Crystal & Symmetry & Theory & Spectral width of the hyperbolic regime [eV] & Interband ε$_2$ averaged over 800–2500 nm \\
\hline
GaNi$_2$Ca$_2$ & C2/c & r2SCAN & 0.00 & 40 \\
Rh$_3$NiV$_2$ & Cmmm & r2SCAN & 0.00 & 66 \\
Nb$_4$TaSc & P$\bar{1}$ & r2SCAN & 0.00 & 59 \\
SnAgSr$_2$ & P4/mmm & r2SCAN & 0.01 & 26 \\
PdBa$_2$ & P6$_3$mc & r2SCAN+rVV10 & 0.00 & 22 \\
Cd$_2$Ba & Imma & r2SCAN & 0.00 & 35 \\
NiPtBi4 & P2/m & r2SCAN+rVV10 & 0.00 & 39 \\
La3Ag4P4O2 & I4/mmm & r2SCAN & 0.13 & 9.1 \\